Q: What does DFT (LDA) give for orthorhombic K4Na4O2ICl3 (Amm2) (remark: doubtful: it includes the strain energy of another functional's geometry)?
A: The enthalpy of mixing ΔH_mix from the I4/mmm end members K2Na2OI2 and K2Na2OCl2 is 10.49 meV per atom.

Q: What does DFT (LDA) give for K4Na4O2I3Cl (Amm2) (remark: doubtful: it includes the strain energy of another functional's geometry)?
A: The enthalpy of mixing ΔH_mix from the I4/mmm end members K2Na2OI2 and K2Na2OCl2 is 10.47 meV per atom.